DFT results

compound	space group	system	method	Ru isomer shift relative to Ru metal [mm/s]	e²qQ for Ru [mm/s]	electric field gradient (EFG) Vzz at ruthenium nuclei [×10²¹ V/m²]	quadrupole asymmetry parameter for ruthenium
tetragonal RhRu2Sc3	P4/mmm	99Ru Mössbauer spectrum	r2SCAN	-0.11	0.09	1.16	0.00
tetragonal ZnRu4Nb3	P4/mmm	99Ru Mössbauer spectrum	r2SCAN	-0.12	0.13	1.72	0.76
tetragonal In5RuY	P4/mmm	99Ru Mössbauer spectrum	r2SCAN	-0.60	0.09	1.15	0.00
orthorhombic RhRu2NpB2	Cmmm	99Ru Mössbauer spectrum	r2SCAN	-0.18	0.54	6.97	0.32
rhombohedral RuCdF6	R-3	99Ru Mössbauer spectrum	r2SCAN	-0.34	1.88	24.3	0.08
Zr6RuSe2	P-62m	99Ru Mössbauer spectrum	r2SCAN	0.29	1.27	16.3	0.00
monoclinic Sn3Ru2La3	C2/m	99Ru Mössbauer spectrum	r2SCAN	-0.36	1.31	17.0	0.42
orthorhombic Al10Ru2Sr	Cmcm	99Ru Mössbauer spectrum	r2SCAN	-0.35	0.28	3.57	0.67
tetragonal RuNiMgP2	I-4m2	99Ru Mössbauer spectrum	r2SCAN	-0.39	-0.18	-2.27	0.00
filled skutterudite Ru4EuP12	-	99Ru Mössbauer spectrum	r2SCAN	-0.22	0.67	8.66	0.00
monoclinic Pd2RuLa4	C2/m	99Ru Mössbauer spectrum	r2SCAN	0.40	0.47	6.02	0.12
Y2Ru2Ge2C	C2/m	99Ru Mössbauer spectrum	r2SCAN	-0.18	0.18	2.31	0.43